Computed values

We ran DFT (r2SCAN) on Y6MgIn5 [Cmmm, #65] and found that its average Bader volume per Y atom is 19.1 Å3, its average Bader volume per Mg atom is 17.6 Å3 and its average Bader volume per In atom is 37.1 Å3.
When Na2ZnGe2S6 [Cc, #9] is calculated with DFT (r2SCAN), the shortest Ge–S bond length is 2.17 Å, the shortest Zn–S bond length is 2.34 Å and the shortest Na–S bond length is 2.79 Å.
When Th2OsBr2 [R-3m, #166] is calculated with r2SCAN+rVV10, the Fermi-level DOS including spin-orbit effects is 0.24 per eV per atom.
When AgHg(CO3)2 [C2/c] is calculated with r2SCAN shifted to the HSE06 gap, the calculated absorption edge offset above Eg is 0.03 eV, the direct absorption onset at α = 10 μm⁻¹ is 1.46 eV, the α_dir(589 nm) is 31 per μm and the ideal solar cell efficiency for a 0.5 μm thick absorber with direct absorption only is 32.6 %.
When Ti4ZnC2Sb [P-6m2, #187] is calculated with DFT (r2SCAN), the ε1 at 633 nm is -5.5 and the Im(ε) at 633 nm is 15.
We ran r2SCAN+rVV10 on FeNbSe2 [P2_1/c, #14] and found that its first-neighbor distance r(Fe–Fe) is 2.37 Å, its shortest Fe–Se bond length is 2.43 Å and its shortest Nb–Se bond length is 2.62 Å.
When Rb6H2ICl3 [C2/m, #12] is calculated with r2SCAN+rVV10, the principal EFG component Vzz at the H site is 0.014 ×10²¹ V/m², the (Vxx − Vyy)/Vzz at the H site is 0.54, the unsigned quadrupole coupling constant (QCC) of H is 0.0010 MHz, the highest H NQR frequency is 0.0009 MHz, the principal EFG component Vzz at the I site is 3.50 ×10²¹ V/m² and the (Vxx − Vyy)/Vzz at the I site is 0.28.
When SrB2Se6 [Cmce] is calculated with r2SCAN+rVV10 shifted to the HSE06 gap, the a-axis refractive index at 589 nm is 2.80, the refractive index along the b axis at 589 nm is 2.49 and the nc(589 nm) is 2.56.
When Mg(O2)F2 [C2/m, #12] is calculated with hybrid DFT (HSE06), the calculated Eg is 4.43 eV.
When Ba8P5H [I-4, #82] is calculated with r2SCAN+rVV10, the volume per atom is 32.5 Å3/atom.
We ran hybrid DFT (HSE06) on C16H8N2 [P-1, #2] and found that its calculated minimum vertical gap between the valence and conduction bands is 2.08 eV and its calculated band gap including spin-orbit coupling is 2.00 eV.
When α-lithium aluminium oxide [R-3m, #166] is calculated with DFT (r2SCAN), the average Bader volume per Li atom is 2.8 Å3, the average Bader volume per Al atom is 3.1 Å3 and the average Bader volume per O atom is 13.0 Å3.
We ran DFT (r2SCAN) on CuGaAl [P4_2/mmc, #131] and found that its shortest Cu–Al bond length is 2.48 Å and its shortest Cu–Ga bond length is 2.48 Å.
When CaPd3B [Cmcm, #63] is calculated with DFT (r2SCAN), the calculated Eg is 0.00 eV.
We ran DFT (r2SCAN) on LaAgAl [Imm2, #44] and found that its unscreened free-carrier plasma energy ħω_p is 2.66 eV, its unscreened plasma energy (minimum over polarisation directions) is 2.49 eV, its first (lowest) plasmon energy is 11.80 eV, its plasmonic figure of merit −ε′/ε″ at 633 nm is 0.19, its opaque-surface solar absorptance α_sol is 42 % and its luminous transmittance T_lum for a 10 nm thin film is 25 %.
We ran r2SCAN+rVV10 on K2NaNpSe4 [P2/m, #10] and found that its VB1–VB2 splitting in the spin channel of the VBM is 0.11 eV.
We ran DFT (r2SCAN) on HfAu3 [I4/mmm, #139] and found that its worst-axis resistivity scaling figure of merit ρ0 × λ is 16.4 ×10⁻¹⁶ Ω m².
When Ba2In5Ga3 [P-4m2] is calculated with DFT (r2SCAN), the Ba 5d projected DOS at the Fermi level (states/eV per Ba atom) is 0.16, the In 5s projected DOS at the Fermi level (states/eV per In atom) is 0.053, the In 5p projected DOS at the Fermi level (states/eV per In atom) is 0.18, the Ga 4s projected DOS at the Fermi level (states/eV per Ga atom) is 0.031 and the Ga 4p projected DOS at the Fermi level (states/eV per Ga atom) is 0.18.
When Sc10Ge4N3 [I4/mmm, #139] is calculated with DFT (r2SCAN), the optical reflectivity R at 450 nm is 39 %, the optical reflectivity R at 550 nm is 38 %, the optical reflectivity R at 633 nm is 36 % and the optical reflectivity R at 650 nm is 34 %.
We ran DFT (r2SCAN) on Sr2Pt2Zn [Immm, #71] and found that its worst-axis resistivity scaling figure of merit ρ0 × λ is 23.5 ×10⁻¹⁶ Ω m².
We ran DFT (r2SCAN) on Au5Zn3 [Immm] and found that its shortest Au–Zn bond length is 2.68 Å.
We ran DFT (r2SCAN) on Ca3Pd2Ag3 [P-62m] and found that its imaginary part of the dielectric constant due to interband transitions at 3 eV is 5.7 and its imaginary part of the dielectric constant due to interband transitions at 5 eV is 3.7.
We ran DFT (r2SCAN) on SrNi4Ge6 [I-42m, #121] and found that its worst-axis resistivity scaling figure of merit ρ0 × λ is 18.2 ×10⁻¹⁶ Ω m².
When Mg2Pd2Si [C2/c, #15] is calculated with DFT (r2SCAN), the ε1 at 633 nm is -5.6 and the Im(ε) at 633 nm is 18.
We ran r2SCAN+rVV10 on KCaBeCl5 [C2/c] and found that its shortest Be–Cl bond length is 2.04 Å, its shortest Ca–Cl bond length is 2.59 Å and its shortest K–Cl bond length is 2.96 Å.
We ran DFT (r2SCAN) on Li3CrU2S6 [P-1, #2] and found that its conduction-band effective mass at 10° from [011] is 3.0 m_e, its conduction-band effective mass at 13° from [11−1] is 5.6 m_e and its conduction-band effective mass at 22° from [1−11] is 12 m_e.
We ran r2SCAN shifted to the HSE06 gap on Ba3Ti4Nb4O21 [C2/c] and found that its direct absorption onset at α = 1 μm⁻¹ is 4.12 eV, its calculated absorption edge offset above Eg is 0.56 eV, its direct absorption onset at α = 10 μm⁻¹ is 4.43 eV, its α_dir(589 nm) is 0.00 per μm and its ideal solar cell efficiency for a 0.5 μm thick absorber with direct absorption only is 0.0 %.
When Y4Sc3S8 [C2/m, #12] is calculated with DFT (r2SCAN), the average Bader volume per Y atom is 14.4 Å3, the average Bader volume per Sc atom is 11.4 Å3 and the average Bader volume per S atom is 27.6 Å3.
When CsFeOsO6 [P312, #149] is calculated with r2SCAN+U, the principal EFG component Vzz at the Cs site is -7.56 ×10²¹ V/m², the (Vxx − Vyy)/Vzz at the Cs site is 0.00, the unsigned quadrupole coupling constant (QCC) of Cs is 0.627 MHz, the highest Cs NQR frequency is 0.134 MHz, the principal EFG component Vzz at the Fe site is -0.64 ×10²¹ V/m² and the (Vxx − Vyy)/Vzz at the Fe site is 0.10.
When Bi6FeTi4O18 [Fmm2, #42] is calculated with r2SCAN+U shifted to the HSE06 gap, the a-axis refractive index at 589 nm is 2.58, the refractive index along the b axis at 589 nm is 2.58 and the nc(589 nm) is 2.46.
When skutterudite cobalt triarsenide is calculated with DFT (r2SCAN), the ratio of bulk to shear moduli (K/G) is 1.27, the speed of longitudinal sound waves is 6.09 km s⁻¹, the transverse wave speed cT is 3.77 km s⁻¹, the average speed of sound is 4.16 km s⁻¹, the characteristic Debye temperature Θ is 479 K and the κL,min is 1.1 W/m·K.
When tetragonal CsAuCl3 perovskite is calculated with hybrid DFT (HSE06), the calculated minimum vertical gap between the valence and conduction bands is 1.03 eV, the calculated band gap including spin-orbit coupling is 0.96 eV and the calculated minimum direct band gap with spin-orbit coupling is 1.00 eV.